DFT results

Calculations on Co2Ga3 (P-3m1, trigonal) with r2SCAN yield a density of states within about 0.2 eV of the Fermi energy of 0.805 states/eV per atom.

Calculations on WRu4Al3 (I4/mmm, tetragonal) (uniaxial ε_[100] = -2.25%, ε⊥ = 0) with MS-PBEl yield a density of states within about 0.2 eV of the Fermi energy of 0.293 states/eV per atom.

With PBEsol, we obtain for Cd3In (Pm-3m) a density of states within about 0.2 eV of the Fermi energy of 0.323 states/eV per atom, a mean Fermi speed of 13.76 10⁵ m/s, an intraband plasma frequency ωp (isotropic average) of 9.508 eV and a product of resistivity and electron mean free path, averaged over directions of 8.325 10⁻¹⁶ Ω m².

With OFR2, we obtain for Ti2CuPtGa2 (P-6m2, hexagonal) a density of states within about 0.2 eV of the Fermi energy of 0.782 states/eV per atom.